{"compound": "orthorhombic Nb₅Si", "space_group": "No. 65", "method": "DFT-PBEsol", "formation energy per atom [eV/atom]": -0.2}